| formula | space group | case | functional | remark | result |
|---|---|---|---|---|---|
| TiSe2 | - | neutral Ti vacancy in a sheet, 36-atom cell, Ti-rich | r²SCAN | doubtful: it includes the strain energy of another functional's geometry | defect formation enthalpy ΔHf 6.62 eV |
| orthorhombic ordered W0.5Mo0.5O3 | Pmc21 | - | r²SCAN | - | theoretical minimum direct band gap 2.615 eV |
| orthorhombic CoGeNiSi | Pmn21 | (010) facet, 10.7 Å thick film | AM05 | - | mean density of states in a window of roughly ±0.2 eV centred on EF 0.790 states/eV per atom |
| monoclinic GeSi3Sn2 | Cm | - | GGA-PBE | - | V/N 25.5 Å3/atom |